Computed values

1. rhombohedral As2NpSr [R-3m]: r²SCAN+rVV10 theoretical band gap with SOC 0.00 eV
2. triclinic C13H3BBr6F2N2S [P-1]: r²SCAN+rVV10 average Bader charge of C 0.11 e, average Bader charge of H 0.12 e, average Bader charge of B 2.43 e, average Bader charge of N -1.50 e, average Bader charge of S 0.39 e, average Bader charge of Br 0.03 e
3. monoclinic MnNiSe3Tl [P2_1/m]: r²SCAN volume 23.3 A^3/atom
4. triclinic C9H8N2S5 [P-1]: r²SCAN + spin-orbit coupling spin-splitting energy ΔE (VB) 0.00 meV, coefficient α of the SOC-induced valence-band spin splitting 0.00 eV Å, CB spin splitting 0.00 meV, spin-splitting parameter α of the conduction band 0.00 eV Å
5. cubic Cl6Fr2NaTl [Fm-3m]: r²SCAN+rVV10 conduction-band effective mass 0.48 m₀
6. monoclinic Br6Rb2U [P2_1/c]: r²SCAN+U minimum uranium–bromine bond distance d_min 2.78 Å, minimum rubidium–bromine bond distance d_min 3.48 Å
7. Rb5Ce2F12 [C2/m]: r²SCAN+U Ce-5d N(EF) per eV per Ce atom 0.001, Ce-4f N(EF) per eV per Ce atom 5.28, F-2p N(EF) per eV per F atom 0.015
8. monoclinic NiSe2TeY4 [P2/m]: r²SCAN+rVV10 volume 24.9 A^3/atom